Calculated properties

[LAK ΔSCF on r2SCAN geometries] amorphous In-Ga-Zn-O (In:Ga:Zn = 2:2:1), Zn atom (neighbours O at 1.91, 1.94, 1.99 and 2.02 Å; nearest metal In at 3.08 Å), quenched structure 3, no defects (remark: not checked against measurements; a learned potential made the glass): Zn 2p core-level shift (CLS) from the mean Zn binding energy in the pristine film = 0.18 eV
[optB88-vdW//r2SCAN+rVV10] NH2/NH-terminated amorphous Si3N4 (4.3 NH2/nm², 4.3 NH/nm²), reaction N-H* + AlMe3 → N-AlMe2* + CH4 (AlMe3 = trimethylaluminium), A = 1.16 nm² per cell (remark: r2SCAN+rVV10 missed its lab check on barriers; its edge-sharing tetrahedra may be unusually reactive; one patch of a glass that a learned potential made; the slab has a lower form): energy barrier with respect to the adsorbed state = 1.01 eV, transition-state level, with the zero of energy at the separated reactants = -0.62 eV